| Formula | Space group | Case | Theory | Result |
|---|---|---|---|---|
| (001) Pd2S4U surface | I4_1/a | top layer half a plane of Pd, then 2 S | DFT-r2SCAN | moment within spheres of topmost atoms (U) 0.12 μB |
| CrBO3 | R-3c | (01-12) surface, ending in half a plane of BO over O | r2SCAN+U | moment within spheres of topmost atoms (Cr) 2.43 μB |
| (100) B2MnMo2 surface | P4/mbm | top layer half a plane of Mn, then B | DFT-r2SCAN | moment within spheres of topmost atoms (Mn) 4.00 μB |
| Ba2CuF6 | I4/mmm | (104) surface, ending in 1.5 F (out of CuF6) over Ba, CuF4.5 (out of CuF6) and Ba | DFT-r2SCAN | moment within spheres of topmost atoms (Cu) 0.73 μB |
| Gd6BiO12 | R-3 | (21-34) surface, ending in GdO3 over Gd4BiO6 | DFT-r2SCAN | moment within spheres of topmost atoms (Gd) 6.76 μB |
| (001) FeZr3 surface | C2/m | top layer Zr, then Zr and Fe | DFT-r2SCAN | moment within spheres of topmost atoms (Fe) 1.47 μB |
| (100) silver(II) hexafluoroantimonate surface | P-1 | top layer F, then 2 F | r2SCAN+rVV10 | moment within spheres of topmost atoms (Ag) 0.60 μB |
| (111) Heusler MnNi2Sn surface | Fm-3m | top layer half a plane of Mn, then Ni | DFT-r2SCAN | moment within spheres of topmost atoms (Mn) 4.01 μB |